HISS run on 2H-YCuO2 in P63/mmc finished: computed band gap = 4.5 eV [experimental value: YCuO2 (phase not stated): optical gap = 3.5 eV]
hybrid DFT (HSE06) run on MnAu₂Al in P6₃/mmc, neutral antisite Al on the Mn sublattice (Al_Mn), 32-atom simulation cell, with respect to the elemental phases (remark: doubtful: it includes the strain energy of another functional's geometry) finished: formation energy = 0.2 eV
DFT-PBEsol run on CaMgY₂, (110) thin film, film thickness ~8 Å, plane indexed on the ordered lattice finished: lattice constant a = 5.282 Å, lattice constant b = 8.885 Å, mean distance to the nearest neighbour = 3.269 Å, height between the outermost atoms = 5.543 Å
rVV10 run on PdSnSe2 in R-3m, (11-20) surface, 3.9 Å film finished: work function = 4.7 eV
MS0 run on K₂Pb₂Ge₂O₇ in P3̄, (101̄0) facet, 15.0 Å thick film finished: electron affinity = 2.1 eV
hybrid DFT (HSE06) run on HgZnS₂, (112̄0) thin film, film thickness ~8 Å, plane indexed on the ordered lattice finished: computed smallest direct gap = 2.428 eV
HSE12s run on RhClI2 in C2/m, sheet, 2 layers finished: computed smallest direct gap = 2.358 eV, hole mass (harmonic mean over directions) = 1.752 m_e
rVV10 run on OsHCl₆ in C2/m, Tc substitutional on Os (Tc_Os), 1 in every 4 substituted finished: substitution energy = -1.2 eV
DFT-PBEsol run on Ti₅C₄O in Immm, (010) facet, 8.5 Å thick film finished: surface energy = 1.7 J/m²
DFT (LDA) run on Sc₅SbTe₅ in P1̄, neutral missing Te atom (v_Te) (site 1 of 3), 33-site supercell finished: density of states within about 0.4 eV of the Fermi level = 0.608 states/eV per atom
DFT (r2SCAN) run on NiAgCu₂ in R3̄m finished: lowest optical phonon at the zone centre (negative if imaginary) = 62.59 cm⁻¹
r2SCAN+SOC run on IrAu₈ in I4/mmm, (110) facet, 12.2 Å thick film finished: density of states within about 0.2 eV of the Fermi level = 0.541 states/eV per atom
hybrid DFT (HSE06) run on alpha-cristobalite SiO₂, (001) facet, 7.0 Å thick film finished: surface energy = 2.1 J/m² [experimental value: SiO2 (amorphous): mean surface energy = 0.259 J/m² (296 K, surface in air, HF solution calorimetry)]
AM05 run on CaMg₅Ag₂ in Immm, (100) facet, 7.2 Å thick film finished: density of states within about 0.2 eV of the Fermi level = 0.551 states/eV per atom
HSE06+D3(BJ) run on Hf₃VTe₈ in R3̄m, free-standing 2D crystal, 2L finished: computed band gap = 0.0 eV
vdW-DF3-opt1 run on CaMgTeSO₈ in P3m1 (remark: doubtful) finished: hole mass (harmonic mean over directions) = 2.991 m_e
DFT (r2SCAN) run on TiMo8 in I4/mmm, neutral Ti-on-Mo antisite (next to 6 Mo and 2 Ti), 27-atom cell, Ti-rich finished: formation energy = -0.3 eV
HSE03 run on Cs₂MnF₅ in P4/mmm, Cd substitutional on Mn (Cd_Mn), 1 in every 4 substituted (remark: not the ground state) finished: computed widest gap near the Fermi level = 2.908 eV, computed gap between filled and empty levels = 2.908 eV, net spin moment of the cell = 11 μB, largest spin moment on one atom = 3.441 μB
DFT (r2SCAN) run on TiRh3 in P63/mmc, (10-11) surface, 9.5 Å film finished: surface energy = 2.6 J/m²
optB88-vdW run on PtTe in P42/mmc, (101) surface, 6.8 Å film (remark: doubtful: it includes the strain energy of another functional's geometry) finished: surface energy = 0.6 J/m²
DFT (r2SCAN) run on Sc₄MoAl₃ in I4/mmm, neutral antisite Sc on the Al sublattice (Sc_Al) (8-fold site), 32-site supercell finished: density of states within about 0.4 eV of the Fermi level = 0.592 states/eV per atom
MACE-MPA-0 (machine-learned potential) run on La2YRhPd2Sn3 in Amm2 finished: volume = 24 Å³ per atom
HSE12s run on AlOCl in Pca2₁, free-standing 2D crystal, number of layers: 1 finished: ionization potential = 9.3 eV
AM05 run on Pb₄GeTe₅ in I4 (remark: doubtful) finished: hole mass (harmonic mean over directions) = 0.158 m_e
DFT (LDA) run on NiAu in P4/nmm finished: net magnetic moment = 0.2 μB per atom
MACE-MPA-0+D3(BJ) (machine-learned potential) run on NaLiZnO₂ in C2/m, (100) facet, 5.3 Å thick film finished: surface energy = 0.8 J/m²
AM05 run on NiAu₄ in I4/m, (110) facet, 4.5 Å thick film finished: work function = 5.2 eV
DFT-PBEsol run on GdVO₄, (100) thin film, t ≈ 7 Å, outermost O atoms replaced with S finished: largest spin moment on one atom = 6.853 μB
DFT (r2SCAN) run on Ta₄Nb₂MoWCo₄ in Amm2 finished: volume = 15 Å³ per atom
DFT-PBEsol run on CoNiInSb in Pmma finished: density of states within about 0.4 eV of the Fermi level = 0.697 states/eV per atom, spin polarisation near the Fermi level = -31.18 %, shear modulus (Hill average) = 48.80 GPa, Young's modulus (Hill average) = 129.7 GPa, largest spin moment on one atom = 0.757 μB, Poisson's ratio (Hill average) = 0.329
hybrid DFT (HSE06) run on Sc4GeTe4 in C2/m, (110) surface, 11.3 Å film finished: computed smallest direct gap = 0.941 eV
DFT-PBEsol run on CaAu₅ in P6/mmm, Ni substitutional on Au (Ni_Au) (8-fold site), 1 in every 30 substituted finished: density of states within about 0.4 eV of the Fermi level = 0.350 states/eV per atom